First-principles data

compound  space group  system  functional  remark  result
Langmuir–Hinshelwood step Si₃H₈* + Br* → SiH₃SiH₂SiH₂* + HBr* on Br-precovered (7.4 Br per nm²), Si-terminated Mo₃Si(110)  -  1.35 nm² cell  harmonic transition-state theory on r2SCAN+rVV10//rev-vdW-DF2  the same calculation in rev-vdW-DF2 missed its lab check on clean surfaces' barriers; the barrier may be too high, as the path starts above the reactants' lowest state; the layer rearranges into a higher form than its reference, and a lower one may exist  log10(k_rev/s⁻¹) at 300 °C, per site at unit coverages -5.2
reaction Al(CH3CH(CH2)CH3)* + H* → Al* + CH3CH(CH3)CH3* on Al/Cu-terminated θ-CuAl2(101)  -  -  harmonic transition-state theory on RPBE//rev-vdW-DF2  -  log10 of the forward rate coefficient in s⁻¹ per surface site at 200 °C, for unit coverages of the reactants -4.4; log10 of the forward rate coefficient in s⁻¹ per surface site at 300 °C, for unit coverages of the reactants -1.4; log10 of the forward rate coefficient in s⁻¹ per surface site at 400 °C, for unit coverages of the reactants 0.7; log10(k_rev/s⁻¹) at 300 °C, per site at unit coverages -2.8
2H-WSe2 (P63/mmc) with Tc on 4.17% of the W sites (6.7×10²⁰ cm⁻³)  -  bulk layered crystal, periodic array of neutral dopants, at the undoped r2SCAN+rVV10 lattice, site symmetry mm2, no spin-orbit coupling  LAK on r2SCAN+rVV10 geometries  not checked against measurements; another form is close in energy, and other methods may prefer it  computed average majority-spin in-gap impurity band energy relative to the VBM 0.65 eV; computed E_min − E_VBM for the majority-spin impurity band in the gap 0.50 eV; computed top of the spin-up (majority) in-gap impurity band, referenced to the valence band top 0.72 eV; in-gap impurity band filling (majority spin) 100 %; Tc character of the majority-spin in-gap impurity band 30 %; degree of localisation of the majority-spin in-gap impurity band on the atoms neighbouring Tc 16 %
a-InGaZnO (In:Ga:Zn = 4:1:1)  -  In atom (bonded to 6 O at 2.06 to 2.43 Å), defect-free, quenched sample 5  LAK on r2SCAN geometries  such values missed their lab check, which had only other elements; a learned potential made the glass  nuclear quadrupole interaction constant C_Q(¹¹⁵In) 317 MHz
rhombohedral LaAlO3  R-3c  Rh on Al's site  DD-RSH-CAM  -  zero-phonon line energy E_ZPL for capture of an electron by the defect with charge +1 4.49 eV; Franck-Condon shift dFC for capture of an electron by a center of charge +1 0.95 eV; mean phonon energy ħω for electron capture at q = +1 85 meV; Huang–Rhys factor (lower bound) for electron capture in the +1 charge state 11.2; classical CC-diagram barrier to nonradiative electron trapping by a defect of charge +1 3.28 eV; peak emission energy Eem for electron capture at charge +1 (if radiative) 3.53 eV
gas-phase dissociative electron attachment e⁻ + InMe3(NHMe2) → InMe2(NHMe2)⁻ (as loosely held pieces) + CH3  -  -  CCSD(T)//ωB97X-D3(BJ)  not checked against measurements  minimum energy thermochemically required for the reaction at 0 K 1.98 eV
La₂O₃ glass  -  reaction La-O + NH3 → La-NH2 + H-O of one molecule with one La-O bond, at one 2.46 Å bond picked as typical, with the attacked La bonded to 7 O, and the leaving O to 4 La at angles of 104°, 106° and 135° to the bond  PBE0-D3(BJ) on r2SCAN+rVV10 geometries  a learned potential made the glass  computed band gap Eg at Γ of the pristine host (no molecule present) 5.51 eV; computed cell bandgap at the Γ point with the molecule adjacent, prior to reaction 5.54 eV
reaction AlH3(N(CH3)3)* → AlH3* + N(CH3)3* on Al-terminated Al3Ta(110) precovered with 7.2 Br per nm²  -  1.4 nm² cell  rev-vdW-DF2  the layer has a lower arrangement that the search missed; the surface itself rearranges; may include a further rebuilding of the surface; the saddle is mainly another motion than the bond's breaking  TS Al···N distance (bond cleavage) 3.57 Å; transition-state imaginary-mode wavenumber with immobile slab atoms, sign dropped 48 1/cm; net QTAIM charge on the adsorbate in the transition state -0.52 e; ZPE correction to the forward barrier -0.05 eV